DFT results

TiSnPtSe6 [P3m1] by SCAN+rVV10 => enthalpy of formation -0.69 eV/atom
C₂NbV₂ [R3̄m, rhombohedral] by RPA@r2SCAN => enthalpy of formation -0.55 eV/atom
CaMg₂Sb₂ [P3̄m1, trigonal] by PET-OMAD-S (machine-learned potential) => enthalpy of formation -0.73 eV/atom
BaAgAl [P4/nmm] by WC => enthalpy of formation -0.26 eV/atom
NbPt₂Rh₂TaZn₂ [C222, orthorhombic] by hybrid DFT (HSE06) => enthalpy of formation -0.76 eV/atom
ordered Ga₀.₅Al₀.₅P [C2/m, monoclinic] by vdW-DF-C09 => enthalpy of formation -0.29 eV/atom
ordered Ga₀.₄Al₀.₆As [I4̄m2, tetragonal] by hybrid DFT (HSE06) => enthalpy of formation -0.56 eV/atom
Cl₂Cs₂KO₄Rb [Cm, monoclinic] by r2SCAN+D4 => enthalpy of formation -1.37 eV/atom
LaPtAu2 [I4/mmm] by DFT (r2SCAN) => enthalpy of formation -0.71 eV/atom
NScTi₂ [Cmmm, orthorhombic] by hybrid DFT (HSE06) => enthalpy of formation -0.99 eV/atom
Cs2Na2Mg4AsP3 [I4mm] by DFT (r2SCAN) => enthalpy of formation -0.76 eV/atom
Cd₂HgS₆Zn₃ [P3m1, trigonal] by MACE-MPA-0+D3(BJ) (machine-learned potential) => enthalpy of formation -0.67 eV/atom